compound, case, functional, remark, transition-state energy relative to the isolated neutral site and gas-phase HF [eV]
normal Al-O bond in the near-interface region of Al2SiO5 on GaN(0001), "1.4 Å into the amorphous Al2SiO5 from interface 1, the Ga face, (0001), of GaN against Al2SiO5, total charge 0, reaction: among the atoms of Al-O + HF, a step that breaks O-H, O-Al, O-Al, Al-F, Al-O and Al-F and forms O-H, Al-O, Al-F and Al-O", HISS, "one path at one site in one model; a more direct path may be much lower; an end point may not be fully relaxed; more than one step, with one saddle converged; not checked against measurements", 1.54
normal Si-Si linkage near the interface of Si-lattice-matched strained Si0.75Ge0.25(001) with SiO2, "1.5 Å into the Si0.75Ge0.25 from interface 1, total charge 0, reaction: Si-Si + HF → Si-F + H-Si", HISS, "one path at one site in one model; more than one step, with one saddle converged; not checked against measurements", 1.84